When CCO* dissociation into CO* and C* on Mo(321) with 18.9 preadsorbed O atoms per nm² (A = 1.11 nm²) is calculated with optB88-vdW//rev-vdW-DF2 (remark: not checked against measurements; the surface itself rearranges; the layer rearranges into a lower form than its reference; an adsorbed state may be short-lived; the layer rearranges into a higher form than its reference, and a lower one may exist; the layer has a lower arrangement that the search missed; may include a further rebuilding of the surface), the ΔE of reaction with adsorbates at infinite separation is -2.32 eV. When NH$_{2}$(ads) → NH(ads) + H(ads) on Al-terminated Ni$_{2}$Al$_{3}$(10-11) is calculated with rev-vdW-DF2 (remark: not checked against measurements), the ΔE of reaction with adsorbates at infinite separation is -0.05 eV. When the etch step (*Ge)(*GeH)GeF2 → the surface without it + GeF2(g) (GeF2 leaving; once the site has reacted with 1 HF) on hydrogen-terminated germanium (110) with one Ge-H bond per top-layer atom (in-plane cell area of 1.36 nm²) is calculated with r2SCAN+rVV10 (remark: this method missed its lab check on desorption), the reaction energy for infinitely separated products is 1.32 eV and the desorption energy E$_{des}$ of the volatile product is 0.38 eV. We ran ωB97M-V//r2SCAN+rVV10 on the ligand transfer F* + SiBr(CH3)3 → Br* + SiF(CH3)3, which hands Br to a top Li atom (originally bonded to 5 F) on LiF(100) (1.18 nm² cell) (remark: not checked against measurements; the product has a lower form) and found that its ΔE$_{rxn}$ (separated reactants → separated products) is 1.36 eV and its desorption energy of the volatile product is 1.11 eV. We ran r2SCAN on r2SCAN+rVV10 geometries on the reaction Si-O + NH3 → Si-NH2 + H-O of one molecule with one Si-O bond in La$_{2}$Si$_{2}$O$_{7}$ in the amorphous state (mean value for 2 representative bonds) (remark: the same calculation in r2SCAN+rVV10 missed its lab check on reaction energies; a learned potential made the glass; the search is unsure in glasses with a metal; at some sites the attacked bond doesn't fully break; at some sites it includes a lasting rearrangement of the glass) and found that its product-state energy with the free molecule plus empty glass as the zero of energy (negative = more stable) is 1.29 eV. When the reaction CCHCHCHCCHCHC* → CHCHCCHCHC* + CHC* on Pt(111) is calculated with r2SCAN+rVV10//rev-vdW-DF2 (remark: not checked against measurements), the ΔE of reaction with adsorbates at infinite separation is 0.62 eV. When the CO$_{2}$* → CO* + O* step on an Ir(211) surface pre-dosed with 7.3 CO per nm² (A = 1.09 nm²) is calculated with optB88-vdW//rev-vdW-DF2 (remark: not checked against measurements; the layer rearranges into a lower form than its reference; the layer rearranges into a higher form than its reference, and a lower one may exist; the layer has a lower arrangement that the search missed), the ΔE of reaction with adsorbates at infinite separation is -0.79 eV. We ran r2SCAN+rVV10 on the ligand transfer F* + SiF3Cl → Cl* + SiF4, which hands Cl to a top Ga atom (originally bonded to 3 F and 2 O) on β-Ga$_{2}$O$_{3}$(010) slab with a fluorinated surface holding 11.6 F per nm² (cell area 1.37 nm²) (remark: not checked against measurements; the ligand ends on another atom; the surface is metastable, as it has a lower form) and found that its ΔE$_{rxn}$ (separated reactants → separated products) is -0.88 eV. We ran r2SCAN+rVV10 on the reaction Nb-O + CH3OH → Nb-OCH3 + H-O of one molecule with one Nb-O bond in Nb$_{2}$O$_{5}$ in the amorphous state (for one 3.39 Å Nb–O bond chosen for its low-energy transition state, attacked Nb coordinated by 5 O, leaving O by 2 Nb, Nb–O–Nb angles 113° and 134° to that bond) (remark: this method missed its lab check on reaction energies; a learned potential made the glass; other bonds change too; the search is unsure in glasses with a metal; the attacked bond doesn't fully break; counted from a lower form of the glass) and found that its product-state energy with the free molecule plus empty glass as the zero of energy (negative = more stable) is -0.72 eV. We ran RPBE//rev-vdW-DF2 on SiHCl$_{2}$* dissociation to SiCl$_{2}$* + H* at the (100) surface of rhodium (remark: not checked against measurements) and found that its ΔE of reaction with adsorbates at infinite separation is -0.86 eV. We ran HSE06-D3(BJ)//r2SCAN+rVV10 with a ωB97M-V cluster correction on the etch step (*N)2(*NH)Si(CH3) + HCl(g) → (*N)2(*NH)SiCl + CH4(g) (HCl replacing CH3) on β-Si3N4(0001) with 6.0 NH2 and 6.0 NH per nm² (1.50 nm² cell) (remark: not checked against measurements) and found that its ΔE (separated reactants → separated products) is -1.27 eV, its reaction energy before product desorption (relative to isolated reactants) is -1.41 eV and its desorption energy E$_{des}$ of the volatile product is 0.14 eV. We ran rev-vdW-DF2//r2SCAN+rVV10 on the etch step *PdF + *F → PdF2(g) (the Pd is an adatom, and takes F from the terrace) on Pd(111) with a terrace F coverage of 1.0 nm⁻² (cell area 1.05 nm²) (remark: not checked against measurements; its electronic state is in doubt) and found that its surface reaction energy before product desorption is -0.79 eV. We ran RPBE//r2SCAN+rVV10 on the reaction O-VO(OiPr)2* + O → O-VO(OiPr)(OCMe2)* + OH (hydrogen abstraction by a radical; following O-H* + VO(OiPr)3 → O-VO(OiPr)2* + iPrOH; the grafted V is bonded to one O of the surface) on α-cristobalite SiO2(101) with 4.9 single silanols per nm² (1.63 nm² cell) (remark: not checked against measurements) and found that its ΔE$_{rxn}$ from the separated reactants to the separated products is -1.00 eV. When the reaction AlH2(CH3O)* → AlH(CH3O)* + H* on Al-terminated D023-ZrAl3(110) is calculated with optB88-vdW//rev-vdW-DF2 (remark: this method puts whole depositions too far uphill), the ΔE of reaction with adsorbates at infinite separation is 0.15 eV. We ran HSE06-D3(BJ)//r2SCAN+rVV10 on the ligand transfer F* + SiHCl(CH3)2 → H* + SiFCl(CH3)2, which hands H to a top In atom (originally bonded to 6 F) on InF$_{3}$(01-12) slab (cell area 1.17 nm²) (remark: not checked against measurements; other bonds change too) and found that its ΔE$_{rxn}$ (separated reactants → separated products) is -0.19 eV, its ΔE from separated reactants to adsorbed products, prior to desorption is -1.06 eV and its desorption energy of the volatile product is 0.87 eV. When the reaction Ta(N(CH3)2)5(NH3)* → Ta(HN(CH3)2)(N(CH3)2)4(NH2)* on N-terminated ε-TaN(10-11) is calculated with optB88-vdW//rev-vdW-DF2 (remark: this method puts whole depositions too far uphill), the ΔE of reaction with adsorbates at infinite separation is -1.04 eV. We ran optB88-vdW//rev-vdW-DF2 on CNH(ads) → CN(ads) + H(ads) on Al-terminated NiAl(100) (remark: not checked against measurements) and found that its ΔE of reaction with adsorbates at infinite separation is -0.03 eV. We ran optB88-vdW//rev-vdW-DF2 on the reaction of adsorbed Al(CH$_{3}$)$_{3}$ with adsorbed CuCl to form adsorbed Al(CH$_{3}$)$_{3}$Cl and an adsorbed copper atom on Al/Cu-terminated η2-CuAl(001), with cell axes ordered b < c < a (remark: this method puts whole depositions too far uphill) and found that its ΔE of reaction with adsorbates at infinite separation is 0.35 eV. We ran r2SCAN+rVV10//rev-vdW-DF2 on MoBr$_{4}$* dissociation to MoBr$_{3}$* + Br* over the hexagonal MoSi$_{2}$(10-11) surface with Si termination (remark: this method puts whole depositions too far uphill; the surface itself rearranges) and found that its ΔE of reaction with adsorbates at infinite separation is -0.59 eV. When the etch step (*Ge)2(*SiH)Ge• + Br2(g) → (*Ge)2(*SiH)GeBr + Br(g) (the dangling bond taking Br from Br2) on Si$_{0.5}$Ge$_{0.5}$(100)-2×1 with one H saturating the dangling bond of each dimer atom (in-plane cell area of 1.22 nm²) is calculated with RPBE//r2SCAN+rVV10 (remark: not checked against measurements; one random arrangement of the alloy; other bonds change too; the by-product is still bonded; without the halogen atom's spin-orbit coupling), the reaction energy before product desorption (relative to isolated reactants) is -1.35 eV. We ran HSE06-D3(BJ)//r2SCAN+rVV10 with a ωB97M-V cluster correction on the etch step (*Si)SiF3 + F(g) → *Si• + SiF4(g) (F• breaking the last Si-Si back bond) on Si(111), with one H on each top Si atom (1.15 nm² cell) (remark: not checked against measurements; its electronic state is in doubt) and found that its ΔE from separated reactants to adsorbed products, prior to desorption is -3.85 eV and its desorption energy of the volatile product is 0.24 eV. When the reaction Co(EtCp)* → Co* + (EtCp)* on Co/Si-terminated CoSi2(110) is calculated with rev-vdW-DF2 (remark: this method puts whole depositions too far uphill), the ΔE of reaction with adsorbates at infinite separation is -0.30 eV. We ran rev-vdW-DF2//r2SCAN+rVV10 on the reaction C5H5* → C5H4* + H* (ligand's decomposition on a metal; following CpH → C5H5* + H) on W(110) surface, no adsorbates or surface termination groups (surface supercell of 1.13 nm²) (remark: not checked against measurements) and found that its reaction energy is -0.04 eV and its reaction energy to the product, at the best site found is -0.25 eV. We ran optB88-vdW//rev-vdW-DF2 on the reaction CuI* → Cu* + I* on Al-terminated θ-CuAl2(001) precovered with 19.2 H per nm² (1.46 nm² cell) (remark: this method puts whole depositions too far uphill; the layer rearranges into a higher form than its reference, and a lower one may exist) and found that its ΔE of reaction with adsorbates at infinite separation is 0.02 eV.